First-principles data

r2SCAN meta-GGA gives cubic Ba3Ni4In4 (I-43m, #217) an elastic stiffness constant C11 of 80.0 GPa, an elastic stiffness constant C12 of 43.9 GPa and an elastic stiffness constant C44 of 32.1 GPa. r2SCAN meta-GGA predicts that orthorhombic SrY2S4 (Pnma, #62) has a bulk modulus of 64 GPa.